LDA gives Li12As2BiP in Imm2 a formation energy referenced to the P$\bar{6}$m2 phases of Li$_6$AsBi and Li$_6$AsP of 4.028 meV/atom.